Simulation summary

Ir [Fm-3m], foreign W atom on the (111) crystal face, tungsten adatom in a threefold fcc hollow of the terrace, coverage of one atom per 8.1 Å of step, on unreconstructed vicinal (332) with terraces of width 12.5 Å and close-packed B steps exposing triangular microfacets by GGA-PBEsol => μ(W) 0.0 μ_B